We ran DFT-r2SCAN on the (001) K2O4Ti surface [C2/c] and found that its surface energy is 0.52 J/m2.